Simulation summary

According to r2SCAN+rVV10, the reaction Mg-O + H2 → Mg-H + H-O of one molecule with one Mg-O bond in amorphous phase of MgSiO3 (at a typical 2.03 Å Mg–O bond (attacked Mg with CN = 5 to O, leaving O bound to 1 Si + 2 Mg, angles 121° and 124° to the bond), at the saddle point) (remark: a learned potential made the glass; other bonds change too) has an imag. freq. (rest of host fixed) of 445 1/cm, a d(Mg–O) between the attacked and leaving atoms of 2.97 Å, a Mg···H separation of the attacked centre and the guest molecule's attacking atom of 1.88 Å, an interatomic distance between the reacting molecule's attacking H and the migrating H of 1.65 Å and a leaving O–transferred H separation of 0.99 Å.
At the r2SCAN+rVV10 level, the reaction Si-O + HCl → Si-Cl + H-O of one molecule with one Si-O bond in amorphous phase of Hf2Si2O5N2 (at the transition state for one 1.61 Å bond selected for low TS energy, attacked Si coordinated to 3 O and 1 N, leaving O to 2 Si at 176° to that bond) (remark: a learned potential made the glass; the attacked bond doesn't fully break; a higher saddle may lie on the way) shows an imag. freq. (rest of host fixed) of 413 1/cm, a d(Si–O) between the attacked and leaving atoms of 1.74 Å, a Si–Cl distance (attacked atom to the molecule's Cl) of 2.58 Å, a distance between the Cl of the molecule and the transferred H of 1.61 Å and a leaving O–transferred H separation of 1.18 Å.
According to r2SCAN+rVV10, the reaction W-O + H2S → W-SH + H-O of one molecule with one W-O bond in amorphous phase of WO3 (at one 1.7 Å bond picked for a low product, with the attacked W bonded to 4 O, and the leaving O to 1 W, at the transition state) (remark: a learned potential made the glass; its cells are open ones, with large voids; the attacked bond doesn't fully break) has an imag. freq. (rest of host fixed) of 1187 1/cm, a d(W–O) between the attacked and leaving atoms of 1.79 Å, a W–S distance (attacked atom to the molecule's S) of 2.63 Å, a distance between the S of the molecule and the transferred H of 1.61 Å and a leaving O–transferred H separation of 1.27 Å.
At the r2SCAN+rVV10 level, the reaction Al-N + H2 → Al-H + H-N of one molecule with one Al-N bond in amorphous phase of Al3O3N (at one 1.92 Å bond picked for a low transition state, with the attacked Al bonded to 1 O and 3 N, and the leaving N to 4 Al at angles of 101°, 106° and 133° to the bond, at the transition state) (remark: a learned potential made the glass; other bonds change too) shows an imag. freq. (rest of host fixed) of 522 1/cm, a d(Al–N) between the attacked and leaving atoms of 2.72 Å, an Al···H separation of the attacked centre and the guest molecule's attacking atom of 1.77 Å, an interatomic distance between the reacting molecule's attacking H and the migrating H of 0.87 Å and a leaving N–transferred H separation of 1.55 Å.
At the r2SCAN+rVV10 level, the reaction P-O + CH3OH → P-OCH3 + H-O of one molecule with one P-O bond in P-doped silica glass (PSG, atomic P/Si = 1/8, Si32P4O74 supercell) (at the TS of a reactive P–O bond of 1.59 Å, one chosen for a low product, attacked P bound to 4 O, leaving O bound to 2 P, angle 132° to the bond) (remark: the glass is a bond-switching model; the highest of 2 saddles; the H passes by way of another atom; a higher saddle may lie on the way) shows an imag. freq. (rest of host fixed) of 1028 1/cm, a d(P–O) between the attacked and leaving atoms of 1.61 Å, a P–O distance (attacked atom to the molecule's O) of 1.94 Å, a distance between the O of the molecule and the transferred H of 1.21 Å and a leaving O–transferred H separation of 2.91 Å.
According to r2SCAN+rVV10, the reaction Ge-Ge + NH3 → Ge-NH2 + H-Ge of one molecule with one Ge-Ge bond in amorphous phase of GeSe (at one 2.5 Å bond picked for a low transition state, with the attacked Ge bonded to 4 Ge, and the leaving Ge to 3 Se and 1 Ge at angles of 92°, 93° and 148° to the bond, at the transition state) (remark: a learned potential made the glass; a higher saddle may lie on the way) has an imag. freq. (rest of host fixed) of 664 1/cm, a distance of the leaving Ge from the Ge under attack of 3.72 Å, a Ge–N distance (attacked atom to the molecule's N) of 1.89 Å, a distance between the N of the molecule and the transferred H of 1.59 Å and a leaving Ge–transferred H separation of 1.60 Å.
At the r2SCAN+rVV10 level, the reaction Si-O + HCl → Si-Cl + H-O of one molecule with one Si-O bond in amorphous phase of Si4O5N2 (at one 1.64 Å bond picked for a low transition state and for a low product, with the attacked Si bonded to 3 O and 1 N, and the leaving O to 2 Si at an angle of 94° to the bond, at the transition state) (remark: a learned potential made the glass) shows an imag. freq. (rest of host fixed) of 99 1/cm, a d(Si–O) between the attacked and leaving atoms of 1.74 Å, a Si–Cl distance (attacked atom to the molecule's Cl) of 2.80 Å, a distance between the Cl of the molecule and the transferred H of 1.83 Å and a leaving O–transferred H separation of 1.04 Å.
At the r2SCAN+rVV10 level, the reaction La-O + NH3 → La-NH2 + H-O of one molecule with one La-O bond in amorphous phase of La2O3 (transition state, at a typical 2.34 Å La–O bond, attacked La bonded to 7 O, leaving O to 4 La at 96°, 102° and 102° to the bond) (remark: a learned potential made the glass; other bonds change too; the attacked bond doesn't fully break; a higher saddle may lie on the way) shows an imag. freq. (rest of host fixed) of 581 1/cm, a d(La–O) between the attacked and leaving atoms of 2.35 Å, a La–N distance (attacked atom to the molecule's N) of 2.96 Å, a distance between the N of the molecule and the transferred H of 1.47 Å and a leaving O–transferred H separation of 1.14 Å.